Crystal; Symmetry; Functional; ion-clamped dielectric constant (r²SCAN)
NaPaKr₂Cl₆; P-3m1; r²SCAN; 2.54
Ga2BAs3O12; C2; r²SCAN; 2.64
ordered Na₀.₅Li₀.₅GaTe₂; C2; r²SCAN; 6.33
huntite-type SmAl₃(BO₃)₄; -; r²SCAN; 3.11